Calculated properties

| formula | symmetry | system | method | remark | result |
|---|---|---|---|---|---|
| Ca6GaAl | I4/mmm | (100) surface, 13.1 Å film | r²SCAN | - | specific surface energy 0.59 J/m2 |
| Rb₂ZrBr₆ | Fm3̄m, cubic | - | SevenNet-0 (machine-learned potential) | - | formation enthalpy -1.75 eV/atom |
| Sc₃Co₂In₄ | P6̄, hexagonal | neutral Sc on the In site (10-fold site), 27-atom cell | r²SCAN | - | largest displacement of a host atom 0.107 Å |
| LaAgO | P4/nmm | (100) surface, 12.0 Å film | HISS+SOC | doubtful: it includes the strain energy of another functional's geometry | specific surface energy 0.74 J/m2 |